Calculated properties

## polar orthorhombic ZrO$_{2}$ (space group 29) with a cation-site Ce fraction of 6.25%, fully relaxed, one Zr$_{30}$Ce$_{2}$O$_{64}$ SQS, lowest unconstrained polarization switching pathway found for 32 f.u.
HSE06 on r²SCAN+rVV10 geometries results
remark: not checked against measurements
ferroelectric switching barrier: 30.6 meV per formula unit

## polar o-phase HfO$_{2}$ with Si on 6.25% of cation sites, the dopants occupying neighbouring cation planes one after another, perpendicular to the Pca2_1 c axis, stress: 0, cell: Hf$_{30}$Si$_{2}$O$_{64}$, polarization switching: homogeneous, path: via tetragonal
r²SCAN results
remark: not checked against measurements; the tetragonal structure is distorted
ferroelectric switching barrier: 22.0 meV per formula unit
energy of the switched state relative to the initial state, with the dopant sites unchanged: 0.0 meV per formula unit
P$_{sp}$ (half the switching charge along c): 43.3 μC cm⁻²

## vacancy-compensated Mg-doped Pca2₁ ZrO$_{2}$, Mg on 3.12% of cation sites and vacancies on 1.56% of O sites, (001) thin film, +3% epitaxial strain, one Zr$_{31}$MgO$_{63}$ SQS supercell, lowest unconstrained path found for ferroelectric switching of 32 f.u.
HSE06 on r²SCAN+rVV10 geometries results
remark: not checked against measurements; the path passes a structure below both polar states; its saddle is one of uniform reversal
ferroelectric switching barrier: 5.1 meV per formula unit

## polar orthorhombic (Pca21) HfO2 with Mg on 3.12% of the cation sites and compensating vacancies on 1.56% of the O sites, (111) film at -1% biaxial strain, one quasi-random Hf31MgO63 cell, lowest unconstrained path found for polarization reversal in 32 formula units
DFT-LDA results
remark: not checked against measurements
ferroelectric switching barrier: 36.1 meV per formula unit

## Pca2₁ ZrO$_{2}$ with 3.12% Sc on cation sites and 1.56% F on anion sites, fully relaxed, one Zr$_{31}$ScO$_{63}$F SQS, lowest unconstrained polarization switching pathway found for 32 f.u.
DFT-LDA results
remark: not checked against measurements; its saddle is one of uniform reversal
ferroelectric switching barrier: 39.1 meV per formula unit

## polar orthorhombic ZrO$_{2}$ (space group 29) with a cation-site Ti fraction of 3.12%, fully relaxed at zero stress, one Zr$_{31}$TiO$_{64}$ special quasirandom structure, uniform switching path that exchanges the polar and spacer layers
HSE06 on r²SCAN+rVV10 geometries results
remark: not checked against measurements; the band's highest image may be no saddle; may be too low, as this method's own top may lie elsewhere; another path to the same state is lower
ferroelectric switching barrier: 31.8 meV per formula unit

## wurtzite Al0.67Sc0.33N with Be on 6.25% of the cation sites and compensating vacancies on 2.08% of the N sites, stress-free, one quasi-random Al29Sc16Be3N47 cell, lowest unconstrained path found for polarization reversal in 48 formula units
DFT-LDA results
remark: not checked against measurements
ferroelectric switching barrier: 49.4 meV per formula unit

## vacancy-compensated Y-doped Pca2₁ Hf$_{0.5}$Zr$_{0.5}$O$_{2}$, Y on 6.25% of cation sites and vacancies on 1.56% of O sites, (001) layer under equibiaxial strain of +2%, one Hf$_{15}$Zr$_{15}$Y$_{2}$O$_{63}$ special quasi-random cell, domain-wall-free polarization reversal through the tetragonal phase
r²SCAN+rVV10 results
remark: not checked against measurements; the tetragonal structure is no minimum here, so the path may pass by others
ferroelectric switching barrier: 44.7 meV per formula unit
energy of the switched state relative to the initial state, with the dopant sites unchanged: 14.8 meV per formula unit
P$_{sp}$ (half the switching charge along c): 41.9 μC cm⁻²

## wurtzite AlN with 2.08% Mg on the cation sublattice and 2.08% O on the anion sublattice, fully relaxed, one Al$_{47}$MgN$_{47}$O SQS, lowest unconstrained polarization switching pathway found for 48 f.u.
GGA-PBEsol results
remark: not checked against measurements
ferroelectric switching barrier: 86.9 meV per formula unit

## GaN (wurtzite), Sc content 50% of all cation sites, adjacent basal planes filled in turn by Sc, stress-free Ga$_{24}$Sc$_{24}$N$_{48}$ supercell, lowest-barrier unconstrained polarization reversal pathway found in 48 f.u.
GGA-PBEsol results
remark: not checked against measurements
ferroelectric switching barrier: 69.6 meV per formula unit

## wurtzite GaN with Ca on 12.5% of the cation sites and compensating vacancies on 4.17% of the N sites, 0 GPa, one Ga$_{42}$Ca$_{6}$N$_{46}$ quasirandom supercell, spatially uniform +P to −P switching through P6_3/mmc
r²SCAN+rVV10 results
remark: not checked against measurements
ferroelectric switching barrier: 335.2 meV per formula unit
energy of the switched state relative to the initial state, with the dopant sites unchanged: -6.5 meV per formula unit
P$_{sp}$ (half the switching charge along c): 112.8 μC cm⁻²

## wurtzite GaN with Mg on 4.17% of the cation sites and Zr on 4.17% of the cation sites, stress-free, one quasi-random Ga44Mg2Zr2N48 cell, lowest unconstrained path found for polarization reversal in 48 formula units
r²SCAN+rVV10 results
remark: not checked against measurements
ferroelectric switching barrier: 114.1 meV per formula unit